* Al3Ni2 (P-3m1), Ni-rich by 0.2 at.%: PBEsol + dilute-defect thermodynamics (remark: the same calculation in r2SCAN missed its lab check on diffusion in compounds; a lower path may exist) apparent basal-plane diffusion activation energy at 300 °C, Al antisite–vacancy complex mechanism, formation plus migration 4.61 eV, apparent basal-plane diffusion activation energy at 300 °C, Ni antisite–vacancy complex mechanism, formation plus migration 5.28 eV, Q_eff for basal-plane diffusion via divacancies at 300 °C, E_f + Em 4.67 eV